DFT results

We ran r²SCAN on CoCuSnBi (P3m1) and found that its electronic density of states near the Fermi level (within about 0.4 eV) is 0.596 states/eV per atom.

When a neutral Zn vacancy defect (site 2 of 6) in ordered Cd0.25Zn0.75O (Pm, No. 6) (32-atom cell) is calculated with PBEsol (remark: doubtful: the moment doesn't fit the electron count, so bands are partly filled on this k-mesh), the M_tot per cell is 1.44 Bohr magnetons and the maximum atom-resolved spin moment is 0.301 Bohr magnetons.

We ran PBEsol on a neutral Rh vacancy defect in Rh2Ga5 (P-1, No. 2) (28-atom cell) and found that its electronic density of states near the Fermi level (within about 0.4 eV) is 0.275 states/eV per atom.

When the (110) surface of Ba6Mg2In (Fmmm) (11.2 Å film) is calculated with r²SCAN, the mean nearest-neighbour distance is 3.587 angstrom, the distance between the top and bottom atomic planes of the slab is 10.20 angstrom and the shortest interatomic distance d_min is 3.502 angstrom.

We ran r²SCAN+SOC on the (101) surface of VMo4Si3 (I4/mcm) (10.7 Å film) (remark: doubtful: it includes the strain energy of another functional's geometry) and found that its surface energy γ is 2.5 J/m2.

We ran PBEsol on V2Pd (P4/nmm, No. 129) and found that its heat of formation is -0.2 eV/atom.

When a Sr-on-Ca substitution in Ca2PdZn4Si3 (P-4m2, No. 115) (1 in 8) is calculated with r²SCAN+SOC (remark: doubtful: it includes the strain energy of another functional's geometry), the energy of substitution is 0.1 eV.

We ran EAM (force field) on Mg2Pd5Ag3Au2 (Cm, No. 8) and found that its polycrystalline transverse sound velocity is 1.639 km/s and its elastic-constant Debye temperature T_D is 216.4 K.

When a neutral Ge vacancy (5-fold site) in La2Zn4SnGe3 (P-4m2) (30-atom cell, from the pure elements) is calculated with r²SCAN+SOC, the E_form is 0.1 eV.

When a Zr-on-Sc substitution in ScPtNiSn (F-43m, No. 216) (1 in 8) is calculated with HSE06 (remark: doubtful: it includes the strain energy of another functional's geometry), the energy of substitution is 0.3 eV.

When InCu3O2 (Ibam, No. 72) is calculated with HSE06, the electronic density of states near the Fermi level (within about 0.4 eV) is 0.048 states/eV per atom.

When Mg2HgZnS4 (I-42m) is calculated with PET-OMat-S+D3(BJ) (machine-learned potential), the min. optical phonon freq. at Γ (imag. as negative) is 48.03 cm⁻¹.

When a Nb-on-Hf substitution in Hf2AlGe4 (P-4m2, No. 115) (1 in 8) is calculated with LDA (remark: doubtful: it includes the strain energy of another functional's geometry), the energy of substitution is 0.5 eV.

We ran r²SCAN+D3(BJ) on CdSiP2 chalcopyrite and found that its heat of formation is -0.3 eV/atom. Measurements on it find a formation enthalpy of -108.8 kJ/mol.

When SrNiIn (Pnma) is calculated with SevenNet-l3i5 (machine-learned potential), the heat of formation is -0.2 eV/atom.

We ran r²SCAN+D3(BJ)-ATM on Pd8InSn2 (Immm, No. 71) and found that its volume per atom is 17 Å³/atom.